Simulation summary

intermetallic Ni<sub>3</sub>In<sub>2</sub>Ga in P6/mmm / r2SCAN / calculated density 8.18 g/cc / cohesive energy of the solid 3.84 eV per atom / DOS(E<sub>F</sub>) 0.37 per eV per atom